{"formula": "AlN(10-10) with one NH2 on each surface Al atom and one H on each surface N atom", "case": "N atom (in C4H13N2Si; bonded to 2 C and Si; accepting an H bond from N; one of 2 alike) of the adsorbed product of the step N-H* + SiH(NMe2)3 → N-SiH(NMe2)2* + HNMe2, 1.08 nm⁻² coverage", "xc": "HSE06 ΔSCF on r2SCAN+rVV10 geometries", "remark": "not checked against measurements; the product may have lower forms", "N 1s core-level shift relative to N bonded to 2 C and Si in gas-phase SiH(NMe2)3 [eV]": -1.11}
{"formula": "rock-salt MgO", "case": "Li_Mg–B_Mg complex, charge -1, spin 1/2, about Cs symmetry, nucleus: B with 3 O at 1.51 to 1.58 Å, 1 Li at 2.50 Å and 2 Mg at 2.51 Å, part of the defect and with the most spin", "xc": "r2SCAN on HSE06 geometries", "remark": "in a test radical the isotropic part was over 25% off the all-electron value", "¹¹B Fermi contact term A_iso [MHz]": 668, "A_dip(¹¹B) (A∥ = A_iso + 2A_dip) [MHz]": 37.8}
{"formula": "a single In adatom on Si(111), with one H on each top Si atom", "xc": "transition-state theory on PBEsol with r2SCAN+rVV10's prefactor", "remark": "the same calculation in r2SCAN+rVV10 missed its lab check on barriers", "hopping rate per path in the easiest direction at 25 °C [s⁻¹]": 8.9e+09, "hopping rate per path in the easiest direction at 100 °C [s⁻¹]": 2.2e+10}
{"formula": "Ge", "sg": "No. 227", "case": "ordered substitutional alloy with Sn occupying 1/16 of the Ge sites, Ge15Sn (R3m), uncharged cell, stretched in the [111] direction with all other strains free to relax", "xc": "RPBE", "remark": "not checked against measurements; earlier instabilities weren't tested", "ideal tensile strength (first maximum of the true stress) [GPa]": 10.1, "critical engineering strain εc at peak tensile stress [%]": 16.2, "Δσ_ideal/σ_ideal(pure host) [%]": -7.6}
{"formula": "4H-SiC", "case": "Mg_Si–C_Si complex, 4H polytype, charge 0, spin 1, on the hexagonal site of Si and the quasi-cubic site of Si, about C1 symmetry, nucleus: Si with 4 C at 1.85 to 1.88 Å, 1.85 Å from the atom with the most spin", "xc": "r2SCAN on HSE06 geometries", "remark": "the ground state is unsure", "∫(ρ↑ − ρ↓) dV over the atom's Voronoi cell [electrons]": 0.010}
{"formula": "bare Cu(110) surface", "case": "band of the antisymmetric C-H stretch of CH3 bonded to N (4 modes per cell) at the reacting site after the step SiMe3(NMe2) → SiMe3* + NMe2*, in-plane cell area of 1.1 nm²", "xc": "r2SCAN+rVV10", "remark": "the product may have lower forms", "average interatomic distance in the bonds that stretch [Å]": 1.099, "bond-projected interatomic force constant in Cartesian coordinates [eV/Å²]": 27.7}
{"formula": "antipolar Pbca Hf0.5Zr0.5O2 (001) slab in vacuum (6 cation layers)", "case": "indexed using lattice parameters 10.0, 5.2 and 5.1 Å, Hf planes alternating with Zr planes, 2 O-to-NH exchange(s) per 53 Å² on each of the two surfaces", "xc": "r2SCAN+rVV10", "remark": "not checked against measurements", "surface stress fxx (x along the 5.24 Å cell edge, tensile > 0) [N/m]": -0.50, "surface stress component perpendicular to the 5.24 Å axis (positive in tension) [N/m]": -0.28, "abs. shear surface stress (along the 5.24 Å cell axis) [N/m]": 0.01}
{"formula": "a free-standing (011) film of 8 cation layers cut from polar orthorhombic (Pca21) ZrO2", "case": "polar axis c, with 1 H2O taken up on each face per 38 Å² cell", "xc": "LDA on r2SCAN+rVV10 geometries", "remark": "the same calculation in r2SCAN+rVV10 missed its lab check; includes the effect of the field from its faces' net charge; the bare film is only metastable; it may have no barrier to the lower form; only metastable", "adsorption energy per H2O relative to the bare film (negative if favorable) [eV]": -2.063}
{"formula": "the product complex of the gas-phase ligand exchange InF3 + TiCl4 → InClF2 + TiCl3F", "case": "singlet", "xc": "PW6B95-D3(BJ)//ωB97X-D3(BJ)", "remark": "not checked against measurements", "298 K enthalpy referenced to the isolated reactants [kJ mol⁻¹]": -207.8}
{"formula": "Ga-Zn-O in the amorphous phase (Ga:Zn at. ratio 1:5)", "case": "Zn atom (neighbours O at 1.83, 1.95 and 1.95 Å; nearest metal Zn at 2.76 Å; 3.89 Å from the defect) at an O vacancy (charge +2; the missing O was bonded to 2 Ga and 1 Zn; nearest metals Zn at 2.3 Å, Ga at 2.9 Å, Ga at 2.9 Å, Zn at 3.0 Å and Zn at 3.2 Å)", "xc": "r2SCAN", "remark": "such values missed their lab check; a learned potential made the glass; includes a lasting rearrangement of the glass", "⁶⁷Zn NQCC (C_Q) [MHz]": 52.3, "EFG asymmetry parameter η": 0.55}
{"formula": "zinc-blende GaP", "sg": "No. 216", "case": "Ga_i center, net magnetization 0 μB (q = +3), 1 μB (q = +2)", "xc": "r2SCAN", "remark": "one charge would lose its carrier to a band; this method missed its lab check", "trap level Et − Ev (2+/3+) [eV]": -0.03, "trap depth Ec − Et (2+/3+) [eV]": 1.88}
{"formula": "hydroxylated anatase TiO2 (001) facet with 4.7 singly coordinated OH groups per nm²", "case": "C atom (in C4H8O; bonded to 3 H and C) of reacted butanal (turned into C4H9O2 (with OH from the slab, on Ti)), 0.78 nm⁻² coverage", "xc": "PBEsol ΔSCF on r2SCAN+rVV10 geometries", "remark": "not checked against measurements; the real surface's full reconstruction is left out; other products may be lower", "core-level C 1s binding-energy shift (relative to C bonded to 3 H and C in gaseous butanal) [eV]": -0.86}